Relaxed structures from a DFT study of Ge on Si's site at the C core of the basal 30° Shockley partial in SiC (P63mc)

They can include metastable forms and reference structures, such as a clean host or a free molecule. Learned potentials proposed many of the starting structures, and made any amorphous part.

The defect in the dipole's cell (C448GeSi447, charge -2), relaxed in r2SCAN:
896
Lattice="19.1785 -20.1684 -0.681 18.2296 20.1684 0.7312 0 0 12.3107" pbc="T T T"
Si 20.819 -2.2 0.129
C 15.397 -0.331 0.066
Ge 11.784 0.256 0.093
C 17.265 -17.957 0.193
Si 20.834 -17.334 0.197
C 20.9 -5.354 0.24
Si 19.106 -4.728 0.226
C 19.057 -2.835 0.153
C 24.435 -2.8 0.183
Si 15.48 -2.218 0.181
Si 26.209 -2.137 0.196
C 15.549 -15.435 0.286
C 20.883 -15.441 0.251
Si 19.112 -14.809 0.261
C 19.139 -12.914 0.291
C 24.496 -12.922 0.316
Si 15.584 -12.287 0.324
Si 20.925 -12.29 0.292
C 15.593 -10.405 0.322
C 20.932 -10.398 0.302
Si 17.369 -9.771 0.301
Si 22.714 -9.763 0.324
C 17.363 -7.88 0.282
C 22.708 -7.861 0.317
Si 15.581 -7.257 0.297
Si 20.919 -7.244 0.283
C 15.563 -5.376 0.267
Si 13.777 -4.748 0.304
Si 24.475 -4.697 0.277
C 13.737 -2.862 0.258
C 13.805 -12.905 0.364
C 10.258 -10.391 0.427
C 26.287 -10.402 0.385
Si 12.036 -9.769 0.374
C 12.034 -7.891 0.355
Si 10.256 -7.268 0.415
Si 26.286 -7.213 0.392
C 10.254 -5.403 0.426
C 26.282 -5.3 0.358
Si 28.071 -9.771 0.451
C 28.067 -7.855 0.477
Si 8.482 -4.77 0.511
Si 29.896 -4.7 0.543
Si 10.235 -2.268 0.48
C 31.673 -5.351 0.597
C 8.474 -2.908 0.575
C 29.939 -2.802 0.604
C 3.22 -2.842 0.669
Si 5.008 -2.215 0.655
Si 31.753 -2.192 0.69
C 10.205 -0.499 0.656
C 5.076 -0.322 0.747
Si 8.636 0.255 0.746
C 31.877 -0.297 0.837
Si 3.33 0.312 0.775
Si 35.418 0.321 0.84
Si 30.141 0.344 0.91
C 3.419 2.205 0.876
Si 7.038 2.796 0.946
C 8.809 2.148 1.008
C 30.2 2.242 1.025
Si 33.737 2.845 0.962
C 7.076 4.698 1
Si 5.298 5.341 0.967
Si 7.11 7.858 1.042
Si 28.479 2.973 1.142
Si 10.693 5.29 1.122
Si 32.016 5.375 1.069
C 10.689 7.213 1.124
C 28.49 4.827 1.163
Si 26.709 5.422 1.24
C 26.708 7.298 1.232
Si 12.471 7.849 1.205
Si 28.488 7.908 1.173
C 12.465 9.754 1.215
Si 24.928 10.405 1.229
C 24.93 12.283 1.225
Si 12.473 12.921 1.248
C 25.001 2.253 1.314
Si 12.515 2.782 1.341
C 12.499 4.69 1.258
C 23.184 4.753 1.32
Si 16.075 5.345 1.323
Si 21.404 5.373 1.34
C 16.053 7.246 1.281
C 21.385 7.265 1.308
Si 17.827 7.875 1.302
Si 23.154 7.899 1.284
C 17.819 9.765 1.292
C 23.15 9.777 1.267
Si 14.248 10.388 1.261
Si 19.597 10.4 1.293
C 14.253 12.291 1.282
C 19.604 12.293 1.302
Si 17.829 12.915 1.31
Si 23.162 12.916 1.272
C 17.852 14.805 1.342
C 23.176 14.795 1.304
Si 16.082 15.438 1.34
Si 21.415 15.436 1.34
Si 25.075 0.353 1.435
C 14.346 2.185 1.415
C 19.712 2.216 1.424
Si 17.918 2.834 1.421
Si 23.225 2.866 1.369
C 17.868 4.726 1.354
C 16.129 17.334 1.402
Si 17.921 17.964 1.42
C 23.347 -0.297 1.523
Si 19.809 0.319 1.528
C 17.995 19.859 1.499
C 18.066 -0.322 1.565
Si 14.491 0.283 1.607
C 19.925 -17.958 1.722
Si 18.164 -17.329 1.74
C 16.399 -2.848 1.721
C 21.735 -2.823 1.691
Si 18.15 -2.21 1.678
Si 23.503 -2.182 1.686
C 12.786 -0.386 1.743
C 18.211 -15.439 1.794
Si 16.445 -14.805 1.824
Si 21.789 -14.813 1.8
C 21.815 -12.913 1.83
Si 18.251 -12.29 1.834
C 18.26 -10.403 1.839
Si 20.039 -9.768 1.838
C 14.702 -7.89 1.845
C 20.033 -7.872 1.823
Si 18.248 -7.252 1.814
C 18.229 -5.366 1.776
C 23.585 -5.335 1.818
Si 16.441 -4.739 1.787
Si 21.784 -4.718 1.773
C 27.208 -2.721 1.815
Si 12.85 -2.252 1.817
C 16.469 -12.914 1.854
Si 12.923 -12.274 1.913
Si 23.605 -12.294 1.852
C 12.929 -10.4 1.905
C 23.609 -10.395 1.87
Si 14.705 -9.774 1.866
Si 25.394 -9.761 1.914
C 25.389 -7.848 1.92
Si 12.922 -7.272 1.882
Si 23.599 -7.231 1.86
C 12.915 -5.404 1.866
Si 27.192 -4.655 1.903
Si 9.365 -9.769 1.974
C 9.364 -7.898 1.961
Si 7.591 -7.271 2.026
Si 28.966 -7.226 2.034
Si 11.136 -4.783 1.961
C 11.116 -2.922 1.999
C 7.595 -5.404 2.055
C 28.976 -5.318 2.051
Si 5.839 -4.744 2.113
Si 7.645 -2.239 2.142
Si 29.052 -2.16 2.144
Si 32.581 -4.723 2.16
C 5.859 -2.857 2.179
C 32.63 -2.826 2.228
Si 2.35 -2.206 2.22
Si 34.43 -2.201 2.268
C 7.708 -0.351 2.273
C 2.415 -0.312 2.296
Si 0.665 0.319 2.318
Si 5.976 0.293 2.312
Si 27.636 0.551 2.347
C 34.515 -0.306 2.367
Si 32.76 0.329 2.403
Si 4.335 2.824 2.436
C 29.274 -0.294 2.455
C 6.101 2.187 2.454
C 32.842 2.219 2.496
C 4.384 4.72 2.491
Si 9.769 2.715 2.614
Si 31.091 2.862 2.566
C 9.788 4.647 2.629
C 31.123 4.749 2.614
Si 7.999 5.305 2.561
C 8.006 7.223 2.586
C 27.62 2.369 2.705
Si 29.369 5.42 2.694
C 29.376 7.295 2.703
Si 9.793 7.845 2.653
C 9.787 9.756 2.68
Si 11.569 10.39 2.745
Si 25.852 2.919 2.824
C 25.828 4.791 2.797
Si 13.393 5.325 2.795
Si 24.054 5.398 2.844
C 13.377 7.232 2.759
C 18.722 7.255 2.848
C 24.043 7.282 2.821
Si 15.154 7.863 2.809
Si 20.494 7.885 2.845
Si 25.818 7.907 2.777
C 15.145 9.759 2.806
C 20.487 9.771 2.83
C 25.816 9.778 2.76
Si 16.926 10.393 2.829
Si 22.263 10.406 2.811
C 11.57 12.301 2.772
C 16.932 12.291 2.843
C 22.269 12.292 2.813
Si 15.153 12.914 2.831
Si 20.498 12.917 2.841
C 11.6 2.124 2.876
C 22.361 2.23 2.927
Si 15.238 2.817 2.94
Si 20.579 2.847 2.948
C 15.194 4.713 2.863
C 20.53 4.736 2.89
Si 18.745 5.36 2.886
C 15.177 14.807 2.863
C 20.516 14.803 2.873
Si 18.751 15.437 2.89
C 18.792 17.331 2.948
C 26.056 -0.247 2.989
Si 22.45 0.335 3.042
C 17.047 2.206 2.97
C 15.448 -0.338 3.137
C 20.708 -0.312 3.087
Si 17.17 0.309 3.09
C 19.058 -2.836 3.232
Si 20.818 -2.199 3.208
Si 11.761 0.217 3.231
C 17.264 -17.956 3.27
Si 20.83 -17.332 3.275
C 20.881 -15.44 3.329
Si 19.111 -14.809 3.339
C 15.575 -5.385 3.344
C 20.9 -5.355 3.319
Si 19.107 -4.729 3.304
C 13.771 -2.888 3.336
C 24.451 -2.787 3.26
Si 15.505 -2.225 3.256
Si 26.237 -2.118 3.279
C 15.55 -15.435 3.363
C 13.805 -12.905 3.441
C 19.138 -12.913 3.369
C 24.497 -12.922 3.393
Si 15.584 -12.289 3.401
Si 20.924 -12.29 3.37
C 15.594 -10.408 3.399
C 20.932 -10.398 3.38
Si 17.37 -9.773 3.379
Si 22.714 -9.764 3.402
C 12.036 -7.901 3.433
C 17.368 -7.884 3.36
C 22.707 -7.863 3.395
Si 15.587 -7.264 3.374
Si 20.92 -7.245 3.361
C 26.284 -5.299 3.434
Si 13.792 -4.767 3.383
Si 24.481 -4.69 3.354
C 10.256 -10.392 3.505
C 26.288 -10.403 3.463
Si 12.037 -9.776 3.452
Si 28.071 -9.771 3.528
Si 10.252 -7.292 3.49
Si 26.286 -7.213 3.469
C 10.248 -5.436 3.501
C 28.068 -7.855 3.554
Si 8.481 -4.786 3.59
Si 29.894 -4.701 3.626
Si 10.242 -2.325 3.592
C 31.672 -5.351 3.675
C 8.474 -2.917 3.656
C 3.21 -2.844 3.746
C 29.935 -2.804 3.694
Si 4.993 -2.216 3.733
Si 31.748 -2.188 3.775
C 5.044 -0.323 3.822
C 31.858 -0.294 3.934
Si 8.577 0.247 3.864
Si 3.31 0.313 3.85
Si 35.418 0.321 3.916
Si 30.101 0.352 4.006
C 3.414 2.206 3.955
Si 7.032 2.795 4.028
Si 33.737 2.846 4.039
Si 5.299 5.34 4.046
C 8.806 2.134 4.091
C 30.203 2.24 4.11
C 7.078 4.695 4.079
Si 32.017 5.375 4.147
Si 7.112 7.856 4.12
C 10.211 -0.519 4.16
Si 28.474 2.929 4.229
C 28.485 4.802 4.245
Si 10.698 5.287 4.196
C 10.691 7.211 4.201
C 12.503 4.681 4.322
Si 26.711 5.416 4.318
C 26.709 7.294 4.31
Si 12.472 7.849 4.281
Si 28.486 7.908 4.25
C 12.465 9.754 4.293
C 23.15 9.777 4.344
Si 14.248 10.388 4.338
Si 24.927 10.403 4.307
C 24.929 12.281 4.304
Si 12.472 12.921 4.326
Si 23.161 12.913 4.349
C 25 2.262 4.389
Si 12.531 2.774 4.405
Si 23.225 2.866 4.445
C 17.868 4.726 4.432
C 23.183 4.754 4.398
Si 16.076 5.345 4.4
Si 21.404 5.373 4.418
C 16.054 7.245 4.359
C 21.384 7.265 4.386
Si 17.827 7.875 4.38
Si 23.154 7.899 4.361
C 17.819 9.765 4.37
Si 19.597 10.4 4.371
C 14.253 12.291 4.36
C 19.604 12.292 4.379
Si 17.829 12.915 4.387
C 17.851 14.804 4.419
C 23.172 14.792 4.381
Si 16.082 15.438 4.418
Si 21.411 15.434 4.418
Si 25.115 0.37 4.496
C 14.362 2.186 4.483
C 19.713 2.216 4.503
Si 17.92 2.834 4.499
C 16.129 17.333 4.479
Si 17.92 17.964 4.497
C 23.368 -0.289 4.585
Si 14.536 0.285 4.643
Si 19.811 0.32 4.611
C 17.994 19.859 4.575
C 12.846 -0.376 4.716
C 18.07 -0.321 4.651
C 19.922 -17.958 4.801
Si 18.162 -17.329 4.819
Si 21.786 -4.717 4.85
C 16.405 -2.85 4.804
C 21.739 -2.82 4.767
Si 18.155 -2.21 4.759
Si 23.507 -2.174 4.759
C 18.21 -15.439 4.873
Si 16.444 -14.805 4.903
Si 21.788 -14.812 4.878
C 16.469 -12.914 4.933
C 21.815 -12.913 4.908
Si 18.25 -12.29 4.913
Si 23.606 -12.296 4.931
C 18.26 -10.403 4.917
C 23.61 -10.396 4.948
Si 14.708 -9.779 4.944
Si 20.039 -9.769 4.916
C 14.71 -7.899 4.923
C 20.033 -7.873 4.902
Si 18.249 -7.254 4.893
Si 23.599 -7.231 4.937
C 12.933 -5.43 4.942
C 18.232 -5.368 4.856
C 23.586 -5.335 4.892
Si 16.444 -4.74 4.867
C 27.199 -2.731 4.897
Si 12.878 -2.267 4.87
Si 12.924 -12.275 4.991
C 12.93 -10.401 4.984
Si 25.395 -9.762 4.992
C 9.362 -7.902 5.043
C 25.389 -7.847 4.997
Si 12.931 -7.289 4.96
Si 11.156 -4.84 5.019
Si 27.19 -4.659 4.982
C 11.171 -3.016 5.024
Si 9.364 -9.773 5.055
Si 7.59 -7.272 5.106
Si 28.966 -7.227 5.112
C 7.592 -5.404 5.133
C 28.974 -5.322 5.13
Si 5.832 -4.75 5.19
Si 32.583 -4.724 5.237
Si 7.612 -2.243 5.216
Si 29.022 -2.148 5.223
C 5.842 -2.867 5.253
C 32.635 -2.828 5.304
Si 2.346 -2.207 5.299
Si 34.433 -2.202 5.345
C 7.615 -0.357 5.336
C 2.408 -0.312 5.377
C 34.523 -0.306 5.442
Si 0.66 0.319 5.397
Si 5.926 0.297 5.388
C 29.161 -0.263 5.516
Si 32.772 0.33 5.472
C 6.093 2.188 5.533
Si 4.33 2.828 5.515
C 32.845 2.22 5.574
Si 31.095 2.864 5.641
C 4.384 4.721 5.569
Si 8.004 5.301 5.639
Si 9.796 2.719 5.69
C 9.796 4.646 5.704
C 31.125 4.751 5.692
C 8.008 7.22 5.664
Si 9.794 7.844 5.73
C 27.591 2.373 5.778
Si 29.37 5.422 5.763
C 13.376 7.229 5.834
C 29.376 7.296 5.778
C 9.787 9.755 5.757
C 25.815 9.776 5.838
Si 11.569 10.39 5.822
C 11.57 12.3 5.85
C 10.248 -0.526 5.912
C 11.643 2.148 5.942
Si 25.838 2.929 5.899
C 15.193 4.712 5.94
C 25.822 4.798 5.877
Si 13.392 5.321 5.87
Si 24.05 5.401 5.922
C 18.723 7.255 5.926
C 24.041 7.284 5.898
Si 15.153 7.862 5.885
Si 20.494 7.885 5.923
Si 25.817 7.905 5.855
C 15.144 9.758 5.883
C 20.487 9.771 5.908
Si 16.925 10.393 5.906
Si 22.263 10.405 5.889
C 16.932 12.29 5.921
C 22.268 12.291 5.892
Si 15.154 12.914 5.909
Si 20.497 12.917 5.919
C 15.178 14.806 5.941
C 25.95 -0.285 6.046
C 17.046 2.206 6.048
C 22.365 2.23 6.006
Si 15.239 2.817 6.018
Si 20.581 2.847 6.027
C 20.531 4.736 5.969
Si 18.745 5.359 5.964
C 20.515 14.802 5.952
Si 18.75 15.437 5.969
C 18.789 17.33 6.027
Si 22.462 0.336 6.113
Si 27.59 0.555 6.142
C 15.427 -0.334 6.216
C 20.718 -0.311 6.165
Si 11.883 0.247 6.175
Si 17.16 0.308 6.171
C 17.263 -17.957 6.349
C 19.061 -2.835 6.312
C 24.435 -2.8 6.339
Si 15.502 -2.222 6.335
Si 20.822 -2.199 6.287
Si 20.829 -17.331 6.353
C 15.549 -15.435 6.442
C 20.881 -15.44 6.406
Si 19.111 -14.808 6.417
C 19.138 -12.913 6.447
Si 20.925 -12.29 6.448
C 17.367 -7.883 6.438
Si 20.92 -7.245 6.438
C 15.573 -5.382 6.422
C 20.902 -5.354 6.396
Si 19.108 -4.729 6.383
Si 24.475 -4.697 6.432
C 13.765 -2.876 6.412
Si 26.209 -2.137 6.351
C 13.804 -12.905 6.52
C 24.501 -12.927 6.471
Si 15.584 -12.289 6.48
C 15.594 -10.408 6.48
C 20.932 -10.398 6.458
C 26.288 -10.404 6.54
Si 12.037 -9.775 6.531
Si 17.37 -9.773 6.457
Si 22.715 -9.764 6.479
C 12.035 -7.9 6.511
C 22.708 -7.861 6.473
Si 15.586 -7.263 6.452
Si 26.286 -7.213 6.547
C 26.282 -5.3 6.513
Si 13.789 -4.761 6.46
Si 10.268 -2.322 6.51
C 10.257 -10.393 6.585
Si 28.071 -9.771 6.606
C 28.067 -7.856 6.632
Si 10.252 -7.288 6.572
C 10.251 -5.43 6.575
Si 8.486 -4.776 6.661
Si 29.896 -4.7 6.699
C 8.49 -2.903 6.709
C 31.673 -5.351 6.752
C 3.209 -2.845 6.825
C 29.939 -2.802 6.759
Si 4.991 -2.216 6.813
Si 31.753 -2.192 6.846
Si 8.684 0.216 6.82
C 5.031 -0.324 6.903
Si 3.304 0.314 6.933
C 31.878 -0.297 6.993
Si 35.416 0.321 6.996
C 3.412 2.206 7.033
Si 30.142 0.344 7.066
Si 7.053 2.774 7.102
Si 33.736 2.846 7.118
Si 5.305 5.333 7.123
C 8.847 2.107 7.156
C 30.201 2.242 7.181
C 7.089 4.682 7.155
Si 32.015 5.375 7.225
Si 7.113 7.856 7.197
Si 28.48 2.972 7.297
C 28.49 4.827 7.319
Si 10.698 5.289 7.276
C 10.691 7.212 7.278
Si 28.487 7.906 7.329
C 12.504 4.69 7.402
Si 26.709 5.422 7.396
C 16.053 7.245 7.436
C 26.708 7.297 7.388
Si 12.472 7.849 7.358
Si 23.154 7.899 7.44
C 12.465 9.754 7.37
C 17.818 9.765 7.448
C 23.15 9.777 7.423
Si 14.248 10.388 7.416
Si 19.597 10.4 7.449
Si 24.928 10.403 7.385
C 14.253 12.291 7.438
C 24.929 12.281 7.383
Si 12.473 12.921 7.403
Si 23.16 12.913 7.429
C 25.001 2.253 7.47
Si 12.533 2.787 7.49
Si 23.225 2.866 7.526
C 17.867 4.726 7.51
C 23.183 4.753 7.477
Si 16.074 5.345 7.478
Si 21.404 5.373 7.496
C 21.385 7.265 7.464
Si 17.827 7.874 7.458
C 19.603 12.292 7.458
Si 17.828 12.915 7.465
C 17.851 14.804 7.498
C 23.172 14.791 7.461
Si 16.081 15.438 7.496
Si 21.411 15.433 7.496
Si 25.075 0.353 7.592
C 14.357 2.19 7.562
C 19.711 2.216 7.58
Si 17.917 2.834 7.577
C 16.128 17.333 7.558
Si 17.919 17.964 7.577
C 18.065 -0.321 7.726
C 23.348 -0.297 7.681
Si 14.485 0.29 7.72
Si 19.809 0.32 7.687
C 17.992 19.859 7.657
C 21.735 -2.823 7.848
Si 18.151 -2.21 7.837
Si 23.503 -2.182 7.843
C 12.749 -0.356 7.77
C 19.923 -17.958 7.879
Si 18.163 -17.329 7.897
C 18.23 -5.366 7.933
Si 16.441 -4.738 7.945
Si 21.784 -4.718 7.929
C 16.399 -2.847 7.883
Si 12.845 -2.24 7.936
C 18.211 -15.439 7.95
Si 16.444 -14.805 7.98
Si 21.791 -14.815 7.955
C 16.469 -12.913 8.011
C 21.816 -12.914 7.985
Si 18.251 -12.29 7.991
Si 23.607 -12.297 8.007
C 18.26 -10.403 7.996
C 23.61 -10.397 8.024
Si 14.705 -9.773 8.022
Si 20.039 -9.768 7.994
C 14.702 -7.889 8
C 20.033 -7.872 7.979
Si 12.921 -7.271 8.036
Si 18.248 -7.252 7.971
Si 23.599 -7.231 8.016
C 12.913 -5.402 8.016
C 23.585 -5.335 7.974
C 27.208 -2.721 7.971
Si 12.923 -12.273 8.07
C 12.929 -10.399 8.063
Si 9.366 -9.768 8.134
Si 25.394 -9.762 8.069
C 9.364 -7.896 8.123
C 25.389 -7.848 8.075
Si 11.136 -4.775 8.086
Si 27.192 -4.655 8.059
C 11.119 -2.909 8.067
Si 7.592 -7.266 8.182
Si 28.966 -7.226 8.189
C 7.598 -5.397 8.207
C 28.976 -5.318 8.206
Si 5.84 -4.743 8.266
Si 32.581 -4.723 8.316
C 5.861 -2.859 8.323
Si 7.647 -2.234 8.285
Si 29.052 -2.16 8.299
C 32.63 -2.825 8.384
Si 2.348 -2.207 8.378
Si 34.43 -2.202 8.424
C 7.7 -0.354 8.358
Si 5.976 0.29 8.436
C 2.41 -0.312 8.458
C 34.515 -0.306 8.524
Si 0.663 0.319 8.477
Si 27.636 0.551 8.503
C 29.274 -0.294 8.61
Si 32.76 0.329 8.559
C 6.106 2.182 8.604
Si 4.34 2.822 8.589
C 4.387 4.718 8.645
C 32.841 2.219 8.652
Si 31.091 2.862 8.722
Si 8.005 5.3 8.717
C 8.008 7.221 8.741
Si 9.798 2.707 8.772
C 9.795 4.646 8.78
C 31.123 4.749 8.77
Si 29.369 5.42 8.85
Si 9.793 7.845 8.808
C 9.787 9.756 8.834
C 27.62 2.369 8.86
Si 13.392 5.328 8.949
C 13.376 7.234 8.912
C 29.376 7.295 8.86
Si 25.818 7.907 8.933
C 25.816 9.778 8.916
Si 11.569 10.39 8.9
C 11.57 12.3 8.927
C 11.639 2.162 9.021
Si 25.852 2.919 8.98
C 15.191 4.713 9.018
C 20.529 4.736 9.047
C 25.828 4.791 8.953
Si 18.744 5.359 9.042
Si 24.054 5.399 8.999
C 18.722 7.255 9.004
C 24.044 7.283 8.976
Si 15.153 7.863 8.963
Si 20.493 7.885 9.001
C 15.145 9.759 8.961
C 20.487 9.771 8.986
Si 16.925 10.393 8.984
Si 22.263 10.406 8.967
C 16.932 12.291 8.999
C 22.268 12.292 8.971
Si 15.153 12.914 8.987
Si 20.497 12.917 8.998
C 15.177 14.807 9.019
C 20.516 14.802 9.03
Si 18.751 15.437 9.047
C 26.057 -0.247 9.145
C 17.041 2.206 9.126
C 22.36 2.23 9.084
Si 15.234 2.817 9.099
Si 20.577 2.847 9.105
C 18.791 17.33 9.105
C 20.706 -0.312 9.245
Si 17.145 0.308 9.242
Si 22.448 0.335 9.199
C 15.404 -0.332 9.282
Si 11.797 0.255 9.281
C 17.264 -17.957 9.426
Si 20.834 -17.334 9.43
C 19.056 -2.835 9.39
C 24.452 -2.787 9.415
Si 15.484 -2.22 9.409
Si 20.816 -2.199 9.365
Si 26.237 -2.118 9.435
C 15.55 -15.435 9.519
C 20.883 -15.441 9.483
Si 19.112 -14.809 9.494
C 19.139 -12.914 9.524
C 24.498 -12.924 9.548
Si 20.925 -12.29 9.525
C 20.932 -10.398 9.536
Si 17.369 -9.771 9.534
C 17.363 -7.88 9.515
Si 15.581 -7.258 9.529
Si 20.919 -7.244 9.517
C 15.565 -5.377 9.499
C 20.899 -5.354 9.475
Si 13.779 -4.75 9.534
Si 19.105 -4.728 9.461
Si 24.481 -4.69 9.51
C 13.742 -2.868 9.479
C 10.212 -0.474 9.467
C 13.805 -12.905 9.598
Si 15.584 -12.287 9.558
C 15.593 -10.404 9.557
C 26.288 -10.402 9.617
Si 12.036 -9.768 9.608
Si 22.714 -9.764 9.557
C 12.034 -7.891 9.588
C 22.707 -7.862 9.55
Si 10.256 -7.267 9.646
Si 26.286 -7.213 9.624
C 10.255 -5.4 9.649
C 26.285 -5.3 9.589
Si 10.239 -2.249 9.635
C 10.257 -10.389 9.662
Si 28.071 -9.77 9.683
C 28.068 -7.855 9.709
Si 8.485 -4.763 9.741
C 31.672 -5.351 9.831
Si 29.894 -4.701 9.781
C 8.481 -2.9 9.795
C 29.935 -2.804 9.849
C 3.219 -2.842 9.901
Si 5.007 -2.215 9.886
Si 31.747 -2.188 9.931
Si 8.665 0.241 9.939
C 5.069 -0.323 9.969
Si 3.326 0.312 10.004
C 31.857 -0.294 10.09
Si 35.419 0.321 10.073
C 3.419 2.204 10.108
Si 30.101 0.352 10.161
C 8.824 2.136 10.239
Si 7.048 2.787 10.178
Si 33.737 2.846 10.195
C 7.081 4.693 10.232
Si 5.302 5.338 10.2
C 30.203 2.24 10.265
Si 32.017 5.375 10.303
Si 7.111 7.857 10.274
Si 28.474 2.929 10.384
C 28.485 4.803 10.4
Si 10.695 5.292 10.352
C 10.689 7.215 10.356
Si 12.472 7.849 10.437
Si 28.487 7.91 10.407
C 12.465 9.754 10.448
C 25 2.262 10.544
C 12.503 4.699 10.479
Si 26.712 5.417 10.474
C 16.052 7.245 10.515
C 21.385 7.266 10.541
C 26.709 7.295 10.465
Si 17.826 7.874 10.536
Si 23.154 7.9 10.517
C 17.818 9.765 10.525
C 23.151 9.778 10.5
Si 14.248 10.388 10.494
Si 19.597 10.4 10.526
Si 24.928 10.406 10.462
C 14.253 12.291 10.515
C 19.603 12.292 10.535
C 24.93 12.284 10.459
Si 12.472 12.921 10.481
Si 17.829 12.915 10.543
Si 23.162 12.916 10.505
C 23.176 14.795 10.537
C 14.353 2.193 10.645
Si 12.527 2.798 10.562
Si 23.225 2.867 10.6
C 17.865 4.725 10.588
C 23.183 4.754 10.553
Si 16.072 5.344 10.557
Si 21.404 5.374 10.573
C 17.852 14.804 10.575
Si 16.082 15.438 10.574
Si 21.415 15.436 10.573
C 16.13 17.333 10.635
C 23.367 -0.289 10.74
Si 25.115 0.37 10.652
C 19.708 2.215 10.659
Si 17.914 2.833 10.656
Si 17.921 17.964 10.654
C 17.995 19.859 10.734
C 12.785 -0.368 10.825
C 18.05 -0.321 10.803
Si 14.488 0.291 10.805
Si 19.799 0.319 10.765
C 21.739 -2.821 10.922
Si 18.142 -2.209 10.914
Si 23.507 -2.174 10.915
C 19.927 -17.959 10.956
Si 18.165 -17.33 10.974
C 18.212 -15.44 11.028
Si 21.79 -14.814 11.032
Si 18.246 -7.251 11.048
C 18.225 -5.365 11.011
C 23.586 -5.335 11.048
Si 16.435 -4.735 11.022
Si 21.786 -4.717 11.005
C 16.388 -2.844 10.959
Si 12.835 -2.235 11.018
Si 16.445 -14.805 11.058
C 16.469 -12.913 11.088
C 21.815 -12.914 11.062
Si 12.923 -12.272 11.146
Si 18.251 -12.29 11.068
Si 23.606 -12.295 11.085
C 12.928 -10.397 11.139
C 18.26 -10.402 11.072
C 23.61 -10.395 11.102
Si 14.704 -9.77 11.099
Si 20.038 -9.768 11.071
Si 25.395 -9.761 11.147
C 14.7 -7.886 11.078
C 20.031 -7.872 11.057
Si 12.919 -7.264 11.115
Si 23.599 -7.231 11.092
C 12.909 -5.393 11.096
Si 27.19 -4.659 11.137
C 27.199 -2.731 11.052
Si 9.367 -9.763 11.209
C 9.367 -7.887 11.197
C 25.39 -7.847 11.153
Si 11.131 -4.757 11.177
C 11.105 -2.898 11.186
Si 7.593 -7.264 11.259
Si 28.966 -7.227 11.267
C 7.599 -5.397 11.285
C 28.974 -5.322 11.285
Si 5.842 -4.741 11.344
Si 32.583 -4.724 11.393
C 5.863 -2.857 11.406
Si 7.649 -2.227 11.369
Si 29.022 -2.149 11.378
C 32.635 -2.828 11.459
Si 2.355 -2.206 11.454
Si 34.433 -2.202 11.5
C 2.424 -0.312 11.533
C 7.7 -0.344 11.469
Si 5.983 0.295 11.525
C 34.523 -0.306 11.598
Si 0.67 0.318 11.553
Si 32.772 0.331 11.627
C 29.161 -0.263 11.671
C 6.103 2.189 11.683
C 32.845 2.22 11.729
Si 4.339 2.824 11.667
C 4.385 4.72 11.723
Si 9.773 2.733 11.847
Si 31.095 2.864 11.796
C 31.125 4.751 11.847
Si 7.998 5.31 11.794
C 8.004 7.227 11.819
C 27.591 2.373 11.933
C 9.785 4.661 11.859
Si 29.371 5.423 11.919
C 29.377 7.297 11.933
Si 9.792 7.845 11.886
C 9.787 9.756 11.913
C 25.822 4.798 12.032
Si 13.389 5.323 12.032
C 13.375 7.231 11.993
Si 15.152 7.862 12.042
Si 25.818 7.909 12.01
C 15.144 9.759 12.039
C 25.817 9.781 11.993
Si 11.569 10.39 11.978
Si 22.264 10.406 12.044
C 11.57 12.3 12.005
C 22.269 12.293 12.047
C 11.613 2.224 12.096
Si 25.838 2.93 12.054
C 15.189 4.712 12.099
C 20.53 4.736 12.123
Si 18.745 5.359 12.119
Si 24.051 5.402 12.077
C 18.722 7.255 12.081
C 24.043 7.285 12.054
Si 20.494 7.885 12.078
C 20.487 9.771 12.063
Si 16.925 10.393 12.062
C 16.932 12.291 12.077
Si 15.153 12.914 12.064
Si 20.498 12.918 12.075
C 15.178 14.806 12.096
C 20.518 14.803 12.107
Si 18.752 15.438 12.124
C 25.95 -0.285 12.201
C 17.039 2.206 12.207
C 22.364 2.23 12.16
Si 15.23 2.815 12.179
Si 20.58 2.847 12.181
C 18.795 17.331 12.182
C 20.714 -0.312 12.316
Si 17.141 0.308 12.328
Si 22.46 0.335 12.266
Si 27.59 0.555 12.297
